We ran r²SCAN on MoCuSe4 (P-1, triclinic) (P-1 configuration, 67% heteroatomic pairs) (remark: doubtful: a label or description may not fit the structure that was computed) and found that its density of states within about 0.4 eV of the Fermi energy is 0.549 states/eV per atom and its relative energy vs. the P-1 ordering with 0% heteroatomic pairs is 34.51 meV atom⁻¹.